N12 run on Ba2In3Ga4Sn (C222), Zn substituting for Ga (site 2 of 3), 1 in 12 (remark: doubtful: it includes the strain energy of another functional's geometry) finished: substitutional energy = 0.19 eV